Computed values

Crystal & System & Theory & Result \\
\hline
wurtzite ZnO(10-10) surface, hydroxylated to 3.0 terminal OH nm⁻² and 3.0 bridging OH nm⁻², with 3.0 H$_2$O nm⁻² & reaction O-H* + GaMe3 → O-GaMe2* + CH4 (first ligand exchange), 1.34 nm² cell & r2SCAN+rVV10 & length of the new Ga-O bond in the product 1.91 Å \\
(101) surface of α-cristobalite SiO$_2$ with 4.9 Q³ silanols per nm² & reaction O-GaMe2* + tBuOH → O-GaMe(OtBu)* + CH4 (co-reactant's ligand exchange; following O-H* + GaMe3 → O-GaMe2* + CH4; the grafted Ga is bonded to one O and one OH of the surface), 1.63 nm² cell & r2SCAN+rVV10 & length of the new Ga-O bond in the product 1.82 Å; length of the new H-O bond in the product 0.98 Å \\